Computed values

rhombohedral CaYTe₂ (R3̄m)
functional: r2SCAN+rVV10
magnetic moment: 0.00 μB/atom

orthorhombic ReTc₅Sn₂As₁₂ (Fmm2)
functional: r2SCAN, of the electrons alone, at long wavelengths
birefringence: 0.015
refractive index: 4.936

hexagonal ScMoC₂ (P6₃/mmc)
functional: PBEsol
theoretical band gap: 0.00 eV

tetragonal ordered Mg₀.₅Zn₀.₅Pt (P4/mmm)
functional: r2SCAN
density: 13.46 g/cm³
energy above competing phases: 5 meV/atom
cohesive energy: 4.41 eV/atom
states at Fermi level: 0.22 per eV per atom

tetragonal LiTi₃N₄ (I4/mmm)
functional: r2SCAN
formation energy: -1.71 eV/atom

hexagonal KBaAu₄ (P6/mmm)
functional: r2SCAN+rVV10
density: 9.87 g/cm³
energy above competing phases: 40 meV/atom
cohesive energy: 3.56 eV/atom
states at Fermi level: 0.23 per eV per atom

rhombohedral Na₂LiBi (R3m)
functional: r2SCAN+rVV10
formation energy: -0.48 eV/atom

monoclinic Hg₂O (C2/c), temperature: 600, doping: 20
functional: a relaxation time of 10 fs in r2SCAN with spin-orbit coupling
peak power factor with electrons at 600 K for 10 fs: 8.2 μW/(cm K²)
peak power factor with holes at 600 K for 10 fs: 40.3 μW/(cm K²)

hexagonal Sn₂MoS₂ (P6̄m2)
functional: r2SCAN+rVV10, from the Fermi surface
mean plasma frequency: 5.70 eV

orthorhombic ordered Sn₀.₅Ge₀.₅O₂ (Cmmm)
functional: a calculation of effective masses (r2SCAN on HSE06's structure, without spin-orbit coupling)
hole mass in the lightest direction: 1.33 mₑ
hole mass in the heaviest direction: 1.85 mₑ
holes' distance to the next band at their edge: 0.79 eV
least vertical distance from the electrons' band to the next, near its edge, in r2SCAN: 4.54 eV
holes' least distance to the next band, among the states near their edge: 0.62 eV

tetragonal MoTcZn (I4mm)
functional: r2SCAN
density: 9.85 g/cm³
energy above competing phases: 73 meV/atom
cohesive energy: 4.45 eV/atom
states at Fermi level: 0.75 per eV per atom

hexagonal K₆HgTe₄ (P6₃mc)
functional: r2SCAN+rVV10
lowest optical vibration at Γ: 33 cm⁻¹
highest vibration at Γ, with the longitudinal shift: 165 cm⁻¹
mean frequency of the polar vibrations: 93 cm⁻¹

hexagonal Li₃BaCd₂P₃ (P6₃/mmc)
functional: HSE06
theoretical least direct gap: 1.37 eV

BaSbS2F (Pc)
functional: r2SCAN, static, by perturbation theory
powder-averaged static d: 19.55 pm/V
largest static d for like polarisations: 37.24 pm/V

tetragonal LuNiPH (P4/nmm)
functional: PBEsol
resistivity at 300 K: 23.6 μΩ cm

monoclinic ordered Na₀.₅Li₀.₅NO₃ (P2₁/c)
functional: r2SCAN
volume: 10.8 Å³/atom

AuAlSe2 (R-3m)
functional: r2SCAN+rVV10
magnetic moment: 0.00 μB/atom

Mg3BiN (Pm-3m)
functional: r2SCAN+rVV10
remark: without LO-TO splitting
highest zone-center phonon: 427 cm-1

trigonal CaGeAsBr₃ (P3m1)
functional: r2SCAN+rVV10
remark: or more
hole mass in the heaviest direction: 50 mₑ

orthorhombic CsKAs₃ (Fmmm)
functional: r2SCAN
volume: 36.4 Å³/atom

hexagonal YAlSi (P6₃/mmc)
functional: r2SCAN
formation energy: -0.64 eV/atom

trigonal Ag₃O (P3̄1m)
functional: r2SCAN
density: 9.25 g/cm³
energy above competing phases: -17 meV/atom
cohesive energy: 2.99 eV/atom
states at Fermi level: 0.14 per eV per atom

monoclinic Ba₂NbO₂F₅ (Cc)
functional: r2SCAN
magnetic moment: 0.00 μB/atom

monoclinic YIr₃GaSi (C2/m)
functional: PBEsol
lowest optical vibration at Γ: 48 cm⁻¹
highest vibration at Γ, without the longitudinal shift: 478 cm⁻¹
frequency of Y in step with its own copies: 113 cm⁻¹

rhombohedral AlGeTe (R3̄m)
functional: r2SCAN+rVV10
theoretical excess of a free layer's least direct gap over its band gap: 0.00 eV
depth of a free layer's highest filled level below the vacuum's: 5.02 eV
step in the vacuum level across a free layer: 0.00 eV
theoretical excess of a free layer's band gap over the crystal's: 0.57 eV
net moment of a free layer: 0 μB per nm²

orthorhombic LiSr₂NiN₂ (Pmmm)
functional: HSE06
theoretical band gap: 0.00 eV

ScPb (I41/amd)
functional: r2SCAN
formation energy: -0.52 eV/atom

triclinic TlSbS₂ (P1̄)
functional: r2SCAN
formation energy: -0.39 eV/atom

monoclinic BaBi₂ (P2₁/m)
functional: r2SCAN+rVV10
density: 8.22 g/cm³
energy above competing phases: -19 meV/atom
cohesive energy: 3.26 eV/atom
states at Fermi level: 0.12 per eV per atom

trigonal Bi₂Po₂Te (P3̄m1)
functional: rev-vdW-DF2
density: 8.64 g/cm³
energy above competing phases: 11 meV/atom

monoclinic ZnBeBr₇Cl (C2/c)
functional: r2SCAN+rVV10
density: 3.64 g/cm³
energy above competing phases: 30 meV/atom
cohesive energy: 2.41 eV/atom

CuFeS2 (I-42d)
functional: r2SCAN+rVV10
largest atomic moment: 3.34 μB
magnetisation: 0.00 T
lead of parallel spins over the best other order: -400 meV per magnetic atom
lab value: ordered moment = 3.85 μB (for Fe)